DFT results

reaction SiH3CH3* → CH3* + SiH3* on the Co/Si termination of CoSi(100) precovered by Cl at 8.5 per nm², periodic surface cell of 1.17 square nanometres / harmonic transition-state theory on r2SCAN+rVV10//rev-vdW-DF2 (remark: the same calculation in rev-vdW-DF2 missed its lab check on clean surfaces' barriers; the saddle has no imaginary mode on a rigid slab; the layer rearranges into a higher form than its reference, and a lower one may exist; the slab's lower magnetic state isn't used) / log10 of the reaction probability per collision from the gas (300 °C, if the layer doesn't block it): -26.4
extra hydrogen atom in an interstitial position near the SiO2/SiC(11-20) boundary (4H polytype), on the a-SiO2 side, 0.1 Å from interface 1, bonds: 1 C at charge +1, 2 Si at charge -1 / HSE (remark: one site in one model; its depth differs with its charge; this method missed its lab check; includes rebonding) / vertical level above valence band of 4H-SiC (charge -1 to 0): 0.40 eV / relaxation energy after the vertical transition (charge -1 to 0): 1.95 eV / mass-weighted displacement ΔQ between the charge states (0/-1): 8.7 amu^½ Å
tetragonal NbP in #109, unsupported (112) film with a thickness of 1.09 nm, made, asymmetric slab of 10 atomic layers, ordered F adlayer of 3.4 atoms/nm² on the Nb-terminated top surface, T = 300 K, transport along [11-1] / PBEsol on rescaled r2SCAN geometries (remark: not checked against measurements; functionals differ widely on its moments) / ballistic conductance per width: 2.70 G₀/nm / ballistic conductance per cross-sectional area: 0.193 ×10¹⁵ S/m² / ratio to the bulk's ballistic conductance per area: 5.01 / ratio to the bulk's conductivity (at the same constant relaxation time): 2.90 / ratio to the clean film's ballistic conductance (along the same crystal direction): 1.13
the third transition state in the aqueous cleavage of the Si-Si bond of SiH(OH)-SiH2 in the ring SiH(OH)(SiH2)5 (a cluster model of amorphous silicon) by OH⁻, 3 further explicit waters, etchant at 1 mol/L, associative path; at this point: H transfer / ωB97M-V/SMD//B3LYP-D4 / intrinsic atomic orbital charge on the central Si: 1.24 e / intrinsic atomic orbital charge on the leaving Si: -0.08 e
hydroxylated α-quartz SiO2(0001) with 9.7 geminal silanols per nm², etch step (*O)2SiF(OH) + HF(g) + NH3(g) → (*O)SiF2(OH) + *OH + NH3(g) (HF breaking the Si-O back bond, with NH3 as the proton's relay), in-plane supercell area: 1.44 nm2 / rev-vdW-DF2//r2SCAN+rVV10 (remark: not checked against measurements; a proton is already shared or passed in the adsorbed state) / co-adsorption energy of both molecules before reaction (negative if bound): -1.37 eV
CaMgSi2O6 glass, reaction Ca-O + NH3 → Ca-NH2 + H-O of one molecule with one Ca-O bond, at one 2.44 Å bond picked as typical, with the attacked Ca bonded to 5 O, and the leaving O to 1 Si, 1 Mg and 2 Ca at angles of 90°, 95° and 123° to the bond, at the transition state / r2SCAN+rVV10 (remark: a learned potential made the glass; other bonds change too; a higher saddle may lie on the way) / imaginary wavenumber with the rest of the glass held still: 208 cm-1 / distance from the attacked Ca to the leaving O: 2.99 Å / distance from the attacked Ca to the molecule's N: 2.32 Å / distance from the molecule's N to the transferred H: 1.69 Å / distance from the leaving O to the transferred H: 1.09 Å
gas-phase dissociative electron attachment e⁻ + Ti(CH2tBu)Cl3 → Ti(CH2tBu)Cl2⁻ (rearranged) + Cl / PBE0-D3(BJ)//ωB97X-D3(BJ) (remark: not checked against measurements) / thermochemical threshold energy at 0 K: 2.62 eV
polar orthorhombic (Pca21) ZrO2 with Be on 3.12% of the cation sites and compensating vacancies on 1.56% of the O sites, (111) film at +2% biaxial strain, one quasi-random Zr31BeO63 cell, uniform polarization reversal with oxygen crossing the cation planes, through Pbcm / r2SCAN+rVV10 (remark: not checked against measurements) / switching barrier: 168.0 meV per formula unit / energy of the reversed state relative to the start, with the dopants left in place: 19.8 meV per formula unit / spontaneous polarization (half the charge switched along c): 76.2 μC/cm² / spontaneous polarization (normal to the film): 43.5 μC/cm²
clean C54-TiSi2(001), surface Ti atom (bonded to 8 Si, and to I of the adsorbate; level with the adsorbate-free surface's top heavy atom; one of 2 alike) beside intact adsorbed TiI4, surface coverage 0.64 nm⁻² / PBEsol ΔSCF on r2SCAN+rVV10 geometries (remark: its lab check passed, but had no case like this; the thin slab distorts; the surface is metastable, as it has a lower form; partly dissociated, with a bond stretched by over 18%) / core-level Ti 2p3/2 binding-energy shift (relative to the substrate's own line): 0.58 eV
one substitutional Pd in the first layer of Ni(111) in its ferromagnetic state / rev-vdW-DF2 (remark: this method missed its lab check on pure metals) / substitution energy (Pd taken from solid Pd, Ni returned to ferromagnetic solid Ni): -0.23 eV / segregation energy (from the like site 4.0 Å deep, negative if this site is favored): -0.49 eV
rutile TiO2 in P42/mnm, Ta on Ti's site, charge 0, spin 1/2, about C2v symmetry, nucleus: Ti with 6 O at 1.92 to 2.00 Å, 3.56 Å from the atom with the most spin, mean of 2 alike / r2SCAN on HSE06 geometries (remark: the defect's images may have set the spin's place) / net spin on the atom (in its Voronoi cell): 0.024 electrons
monoclinic HfO2 in P21/c, Ca on Hf's site next to Nb on Hf's site, charge 0, spin 1/2, about C1 symmetry, nucleus: Ca with 7 O at 2.21 to 2.40 Å, part of the defect, 2.27 Å from the atom with the most spin / HSE (remark: this charge is never the stable one; the isotropic part lacks core polarization) / isotropic ⁴³Ca hyperfine coupling a: 1.03 MHz / axial ⁴³Ca hyperfine coupling b (A∥ = a + 2b): -0.49 MHz
uncoated RuO2(110) substrate, ordered monolayer of the phosphonic acid C4H11O3P (R-PO(OH)2 → RPO3H* + H*, R = butyl, H* on a surface anion), grafting density 2.55 molecules/nm², 1 per simulation cell / rev-vdW-DF2 (remark: not checked against measurements; r2SCAN+rVV10's magnetism here may be an artefact; without spin, though the layer may be magnetic) / reaction energy per molecule (from the uncoated surface and the gas, negative if favourable): -3.84 eV / reaction energy per area (from the uncoated surface and the gas, negative if favourable): -9.8 eV/nm²
the aqueous cleavage of the Ge-O bond of Ge(OH)3-OGe(OH)3 (a cluster model of GeO2) by HF, 1 further explicit water, etchant at 1 mol/L, associative path / ωB97M-V/C-PCM//B3LYP-D4 (remark: this method missed its lab check) / Gibbs energy barrier at 25 °C (largest rise from the reactants or any minimum reached first): 38.1 kJ/mol / log10 of the Eyring rate per bond in s⁻¹ (25 °C, 1 mol/L of etchant): 6.1
amorphous multicomponent oxide with In, Ga and Zn cations in a mole ratio of 3:2:1, 12 Zn atoms, melt-quench model no. 4, without defects / r²SCAN (remark: not checked against measurements; a learned potential made the glass) / mean initial-state Zn 1s binding-energy shift (of the 7 bonded to 4 O, relative to the mean of all): 0.00 eV / mean initial-state Zn 1s binding-energy shift (of the 5 bonded to 5 O, relative to the mean of all): -0.01 eV
Cl/Si(111), coverage 11.7 Cl nm⁻², adsorbed on the clean 2×2 adatom/rest-atom reconstruction, in-plane supercell area: 1.53 nm2 / RPBE//r2SCAN+rVV10 (remark: a rebuilt layer, which a real surface needn't reach; r2SCAN+rVV10 missed its lab check on level shifts) / shift of the vacuum level from the unmodified surface (against the potential deep in the slab): 1.03 eV